Computed values

We ran LDA on r2SCAN+rVV10 geometries on a slab model of the monoclinic HfO2 (001) surface (P21/c, free-standing, 6 cation layers) (with 2 × (O added as a peroxide) on each face per 26 Å² cell) (remark: not checked against measurements) and found that its specific surface energy (mean of both faces, relative to the crystal and free O2 at 0 K) is 1.85 J m⁻², its relative energy (references: bulk monoclinic P21/c and free O2, 0 K) is 506.9 meV per cation, its surface peroxide formation energy E_f per extra O atom (bare slab reference, O2 reservoir, negative if favorable) is -0.115 eV and its absolute value of the vacuum-level discontinuity across the film is 0.00 eV.